First-principles data

transition-state theory on r2SCAN+rVV10 run on otherwise unpassivated Si(001)-(2×1), reaction F* + H* → HF(g) (recombinative desorption) at the two atoms of one dimer (Ge-F and Ge-H), surface cell area 2.36 nm² (remark: this method missed its lab check on barriers) finished: common logarithm of the reaction rate constant over the barrier (s⁻¹) at T = 400 °C = 0.8, common logarithm of the reaction rate constant over the barrier (s⁻¹) at T = 600 °C = 3.6, common logarithm of the reaction rate constant over the barrier (s⁻¹) at T = 800 °C = 5.4, common logarithm of the reaction rate constant over the barrier (s⁻¹) at T = 1000 °C = 6.7
transition-state theory on RPBE//r2SCAN+rVV10 run on otherwise clean Si(001)-(2×1) with one subsurface P atom directly below the reaction site, reaction H* + H* → H2(g) (recombinative desorption) at the two atoms of one dimer (Si-H and Si-H), surface cell area 2.36 nm² (remark: r2SCAN+rVV10 missed its lab check on barriers) finished: common logarithm of the reaction rate constant over the barrier (s⁻¹) at T = 400 °C = -4.5, common logarithm of the reaction rate constant over the barrier (s⁻¹) at T = 600 °C = -0.3, common logarithm of the reaction rate constant over the barrier (s⁻¹) at T = 800 °C = 2.3, common logarithm of the reaction rate constant over the barrier (s⁻¹) at T = 1000 °C = 4.1